Simulation summary

Calculations on AlCuLu (P6$_3$/mmc, #194) with HISS+SOC yield a near-Fermi-level density of states (DOS, window half-width ≈ 0.2 eV) of 0.354 states/eV per atom.
With GAM, we obtain for MoTiGe$_4$ (C2/m, #12) (constrained to the VMoGe$_4$ lattice) a near-Fermi-level density of states (DOS, window half-width ≈ 0.2 eV) of 0.317 states/eV per atom.
Calculations on Al$_5$W (R32, #155) with r2SCAN yield a near-Fermi-level density of states (DOS, window half-width ≈ 0.2 eV) of 0.250 states/eV per atom.
With r²SCAN+rVV10, we obtain for Al$_5$TiY$_4$ (P4/mmm, #123) a near-Fermi-level density of states (DOS, window half-width ≈ 0.2 eV) of 0.338 states/eV per atom, an electron spin polarization in an energy window around E$_F$ of -9.58 % and a largest atomic spin magnetic moment of 0.963 Bohr magnetons.